{"formula": "Mn₂FeGa intermetallic", "sg": "P4/mmm, No. 123", "xc": "r2SCAN+SOC", "electronic density of states near the Fermi level (within about 0.4 eV) [states/eV per atom]": 0.686, "largest atomic spin magnetic moment [μ_B]": 2.806, "max. abs. orbital moment on a single atom [μ_B]": 0.028}
{"formula": "AlTe", "sg": "P63/mmc", "xc": "mBEEF", "electronic density of states near the Fermi level (within about 0.4 eV) [states/eV per atom]": 0.307}
{"formula": "ordered LaPd₂SbAs₀.₅P₀.₅", "sg": "P2₁/m, No. 11", "case": "superlattice, 2/2 stacking", "xc": "r2SCAN+SOC", "electronic density of states near the Fermi level (within about 0.4 eV) [states/eV per atom]": 0.367}
{"formula": "Fe₂CoGa intermetallic", "sg": "F4̄3m, No. 216", "xc": "LDA", "electronic density of states near the Fermi level (within about 0.4 eV) [states/eV per atom]": 0.855, "spin polarization P close to the Fermi level [%]": -9.51, "largest atomic spin magnetic moment [μ_B]": 2.490}
{"formula": "NbTaCo₃Ir intermetallic", "sg": "R3m, No. 160", "xc": "HSE06", "electronic density of states near the Fermi level (within about 0.4 eV) [states/eV per atom]": 0.534, "spin polarization P close to the Fermi level [%]": -10.98, "largest atomic spin magnetic moment [μ_B]": 2.094}
{"formula": "Pd6SeS", "sg": "C2/m", "case": "2 + 2 superlattice", "xc": "HSE06", "electronic density of states near the Fermi level (within about 0.4 eV) [states/eV per atom]": 0.287}
{"formula": "Y2CuInC", "sg": "P4/mmm", "xc": "HSE06", "electronic density of states near the Fermi level (within about 0.4 eV) [states/eV per atom]": 0.504}
{"formula": "HfAg", "sg": "P4/nmm", "xc": "PBEsol", "electronic density of states near the Fermi level (within about 0.4 eV) [states/eV per atom]": 0.502}
{"formula": "Ti₂Pd₃Pt₃ intermetallic", "sg": "R3̄m, No. 166", "case": "superlattice, 1/1 stacking", "xc": "HSE06", "remark": "doubtful: the average over energy may be far from the value at the Fermi level itself, and can even change the other way", "electronic density of states near the Fermi level (within about 0.4 eV) [states/eV per atom]": 0.402}
{"formula": "lutetium tantalum nitride LuTaN₂", "sg": "P6₃/mmc, No. 194", "xc": "r2SCAN+rVV10", "electronic density of states near the Fermi level (within about 0.4 eV) [states/eV per atom]": 0.023}
{"formula": "Nb₂V₂PdIn intermetallic", "sg": "Cmm2, No. 35", "case": "superlattice, 2/2 stacking", "xc": "PBEsol", "electronic density of states near the Fermi level (within about 0.4 eV) [states/eV per atom]": 0.825}
{"formula": "VSe₂ (vanadium(IV) selenide)", "sg": "P3̄m1, No. 164", "xc": "r2SCAN+SOC", "electronic density of states near the Fermi level (within about 0.4 eV) [states/eV per atom]": 0.588, "largest atomic spin magnetic moment [μ_B]": 1.267, "max. abs. orbital moment on a single atom [μ_B]": 0.026}
{"formula": "BLaNRh", "sg": "P4/nmm, No. 129", "xc": "r2SCAN", "electronic density of states near the Fermi level (within about 0.4 eV) [states/eV per atom]": 0.199}
{"formula": "ordered ScMnSi₀.₇₅Ge₀.₂₅", "sg": "Pm, No. 6", "xc": "r2SCAN", "electronic density of states near the Fermi level (within about 0.4 eV) [states/eV per atom]": 0.700, "spin polarization P close to the Fermi level [%]": -25.75, "largest atomic spin magnetic moment [μ_B]": 3.712}
{"formula": "Pd₂AgAl intermetallic", "sg": "P4/mmm, No. 123", "xc": "r2SCAN", "electronic density of states near the Fermi level (within about 0.4 eV) [states/eV per atom]": 0.280}
{"formula": "TiNbMoCu intermetallic", "sg": "Pmmm, No. 47", "case": "superlattice, 2/2 stacking", "xc": "r2SCAN", "electronic density of states near the Fermi level (within about 0.4 eV) [states/eV per atom]": 0.835}
{"formula": "AgAu intermetallic", "sg": "P4/mmm, No. 123", "case": "superlattice, 3/3 stacking", "xc": "LDA", "electronic density of states near the Fermi level (within about 0.4 eV) [states/eV per atom]": 0.271}
{"formula": "Mg2PdCu3", "sg": "R-3m", "xc": "r2SCAN+rVV10", "electronic density of states near the Fermi level (within about 0.4 eV) [states/eV per atom]": 0.320}
{"formula": "Cr₃Sn intermetallic", "sg": "P6₃/mmc, No. 194", "xc": "SCAN", "electronic density of states near the Fermi level (within about 0.4 eV) [states/eV per atom]": 0.892}
{"formula": "Ti2In2N", "sg": "R-3m", "xc": "LDA", "electronic density of states near the Fermi level (within about 0.4 eV) [states/eV per atom]": 0.549}
{"formula": "scandium cobalt boride ScCo₃B₂", "sg": "P6/mmm, No. 191", "xc": "r2SCAN", "electronic density of states near the Fermi level (within about 0.4 eV) [states/eV per atom]": 0.547}
{"formula": "gold manganese rhodium sulfide Au₂MnRhS₄", "sg": "P2, No. 3", "case": "superlattice, 1/1 stacking", "xc": "AM05", "electronic density of states near the Fermi level (within about 0.4 eV) [states/eV per atom]": 0.422, "spin polarization P close to the Fermi level [%]": -63.32, "largest atomic spin magnetic moment [μ_B]": 2.022}
{"formula": "TiPd₂Al intermetallic", "sg": "P6₃/mmc, No. 194", "xc": "TPSS", "electronic density of states near the Fermi level (within about 0.4 eV) [states/eV per atom]": 0.687}
{"formula": "alpha-IrV", "sg": "Cmmm, No. 65", "xc": "r2SCAN+SOC", "electronic density of states near the Fermi level (within about 0.4 eV) [states/eV per atom]": 0.648}